| crystal | case | method | remark | result |
|---|---|---|---|---|
| Si₀.₅Ge₀.₅(100)-(2×1) precovered with 1 ML H (one per dimer atom), after adsorptive uptake of 13.1 O/nm² | 1.23 nm^2 surface supercell | r2SCAN+rVV10 | a rebuilt layer, which a real surface needn't reach; from a provisional projection; one random arrangement of the alloy | average ICOHP of uncleaved silicon–germanium back bonds before the surface is modified (raised surface Si with 2 added O attached) -5.32 eV; average ICOHP of the intact Si–Ge back bonds after modification for a lifted surface Si atom bonded to 2 added O -5.80 eV |
| O/Cl-Ge(111) (one Cl atop every surface Ge, 0.8 O per nm²) | 1.25 nm^2 surface supercell | r2SCAN+rVV10 | a rebuilt layer, which a real surface needn't reach; from a provisional projection | pre-modification mean ICOHP of the Ge-Ge back bonds that survive, at surface Ge that becomes bonded to 1 added O -5.27 eV; mean ICOHP of the intact Ge–Ge back bonds after modification, for surface Ge bonded to 1 added O -5.38 eV |